Computed values

ZrNiAs (Cmcm, no. 63), +1.6% (001) biaxial strain / r2SCAN+D3(BJ) / largest As–ligand distance in the first coordination shell 2.236 Å / strain component in the direction normal to (001) -2.059 %
Al$_{5}$Ga$_{3}$P$_{4}$As$_{4}$ (P1, no. 1) / DFT-PBEsol / largest As–ligand distance in the first coordination shell 2.685 Å
TaNbAs$_{2}$ (Imm2, no. 44), +2.4% (001) biaxial strain / DFT-r2SCAN / largest As–ligand distance in the first coordination shell 2.666 Å / strain component in the direction normal to (001) -2.143 %
CdSnAsSb (Cc, no. 9), uniaxially strained by +2% along [001] / DFT-r2SCAN / largest As–ligand distance in the first coordination shell 2.670 Å / avg. transverse strain ε$_{T}$ -0.568 %